{"formula": "bare Ag(111)", "case": "ordered monolayer of C6H6O (R-OH → RO* + ½ H2, R = phenyl), 3.97 molecules per nm², 2 per cell", "xc": "rev-vdW-DF2", "remark": "this kind of calculation missed its lab check", "z_max(molecules) − z_max(uncoated surface), excluding H atoms [Å]": 4.9}
{"formula": "gallium zinc oxide (amorphous, 2 Ga per 1 Zn)", "case": "Zn atom (bonded to 4 O; 2.59 Å from the defect) at an O vacancy holding one H (charge +1; as H on metal; the missing O was bonded to 2 Ga and 2 Zn; nearest metals Ga at 1.7 Å, Ga at 2.2 Å, Zn at 2.5 Å, Zn at 2.5 Å and Zn at 2.9 Å)", "xc": "DFT-r2SCAN", "remark": "such values missed their lab check; a learned potential made the glass", "⁶⁷Zn quadrupole coupling C_Q (eQV_zz/h) [MHz]": 25.3, "asymmetry parameter η of the electric field gradient tensor": 0.48}
{"formula": "bare Al(111)", "case": "ordered monolayer of the phosphonic acid C6H7O3P (R-PO(OH)2 → RPO3* + H2, R = phenyl), 4.84 molecules per nm², 2 per cell", "xc": "BEEF-vdW on rev-vdW-DF2 geometries", "remark": "not checked against measurements", "substrate workfunction (WF) before SAM deposition [eV]": 4.29}
{"formula": "α-quartz GeO2", "sg": "P3121", "case": "vacancy of O, net spin 0 μB at charge +2 and 1 μB at charge +1", "xc": "HISS + one-dimensional multiphonon theory with HSE06 coupling", "remark": "one charge is never the lowest (negative U); one vibration describes it poorly; an unsure charge correction; the carrier changes its orbital on the way; from an extrapolated curve; other routes probably dominate; such values missed their lab check badly, and real capture can be far faster", "electron capture cross section by direct multiphonon emission at 300 K for the defect in charge state +2 [cm²]": 5.6e-18}
{"formula": "adsorbate-free W(110)", "case": "surface W atom (bonded to 10 W, and to Si and Cl of the adsorbate; 0.1 Å above the adsorbate-free surface's top heavy atom) beside reacted SiCl2 (split into ClSi (on W) and Cl (on W)), coverage 0.88 × 10¹⁴ cm⁻²", "xc": "r2SCAN+rVV10", "remark": "other products may be lower", "smallest bond length d(W–W) [Å]": 2.71, "d_max(W–W) [Å]": 3.33, "bond length between surface W and adsorbate Si [Å]": 2.46, "bond length between surface W and adsorbate Cl [Å]": 2.58}
{"formula": "surface step SiH4* + F* → SiH3* + HF* on an Mo(321) slab carrying 10.8 preadsorbed F atoms per nm²", "case": "supercell area of 1.11 nm²", "xc": "harmonic transition-state theory on optB88-vdW//rev-vdW-DF2", "remark": "the same calculation in rev-vdW-DF2 missed its lab check on clean surfaces' barriers; the layer rearranges into a higher form than its reference, and a lower one may exist; an adsorbed state may be short-lived; it may split as it lands", "base-10 logarithm of the per-site forward rate constant in s⁻¹ at 200 °C and unit coverages": -0.9, "base-10 logarithm of the per-site forward rate constant in s⁻¹ at 300 °C and unit coverages": 1.7, "base-10 logarithm of the per-site forward rate constant in s⁻¹ at 400 °C and unit coverages": 3.6}
{"formula": "Sb_2 adsorbed on pristine β-Si3N4(0001)", "case": "putative global minimum, unreacted with the surface", "xc": "r2SCAN+rVV10", "remark": "this method missed its lab check; the surface is metastable, as it has a lower form", "−E_form per atom of the adsorbed cluster, relative to isolated adatoms (positive = stable) [eV]": 0.69, "detachment energy of one atom to an isolated adatom [eV]": 1.37, "binding energy per atom relative to free atoms (positive = bound) [eV]": 3.76}
{"formula": "gaseous LuO", "case": "name: lutetium monoxide", "xc": "G0W0@ωB97X-D3(BJ)//ωB97X-D3(BJ)", "remark": "not checked against measurements", "binding energy of occupied level 7, counted from the highest, with levels of like energy grouped [eV]": 35.9}